Computed values

Q: What does r²SCAN+rVV10 give for Pt on Al's site in GaAlSb2 (P-4m2) (an ordered alloy) (remark: this charge state isn't settled)?
A: The shortest Pt–Sb bond length, q = 0 is 2.57 Å, the distance of the Pt atom from the lattice site, charge 0 is 0.12 Å, the shortest Pt–Sb bond length, q = -1 is 2.57 Å and the distance of the Pt atom from the lattice site, charge -1 is 0.08 Å.